First-principles data

## single Co adatom on the Cu_0.75Ta_0.25 top layer of Cu(111)
r2SCAN+rVV10 results
remark: the adatom is metastable, as it's lower once it enters or rearranges the surface; functionals disagree on its spin; the added element's arrangement is assumed
minimum adatom–Cu distance in the ground-state adsorption geometry: 2.34 Å
height above the topmost atom of the clean surface at the most stable adsorption site: 1.62 Å
Bader charge q in the most favorable site: -0.05 e
adatom spin moment magnitude (Hirshfeld) at the preferred adsorption site: 1.84 Bohr magnetons